## RaAl₂O(BO₃)₂ (space group R32)
r²SCAN shifted to the HSE06 gap results
E_onset (direct absorption, α = 1/μm): 6.81 eV
calculated onset–gap separation (E_onset − E_gap): 0.74 eV
E_onset (direct absorption, α = 10/μm): 8.05 eV
direct optical absorption coefficient α at λ = 589 nm: 0.00 per μm
theoretical maximum power conversion efficiency of a 0.5 μm thick solar cell from direct absorption: 0.0 %